WTiSi4 (space group P4/mmm, no. 123) | DFT (r2SCAN) | shear modulus 148 GPa | modulus of elasticity 351 GPa
In3Te4 (space group R-3m, no. 166) | optB86b-vdW | formation enthalpy -0.28 eV per atom
CuAu-ordered InCuS2 (space group P-4m2, no. 115) | DFT (r2SCAN) | LTC in the direction of easiest heat flow at 300 K from the phonon Boltzmann equation at the r2SCAN level 10.00 W/mK
baddeleyite-type NbON, gap: HSE06, wavelength: 248, period: 100, width: 30, height: 150 | an index that was given by hand (remark: with an index that was given by hand) | polarization extinction ratio (PER) of the wire grid at 248 nm 56.4 dB | transmission of the wire grid at 248 nm 41 % | index of refraction of the film at 248 nm 2.80 | thin-film extinction coefficient (k) at λ = 248 nm 1.64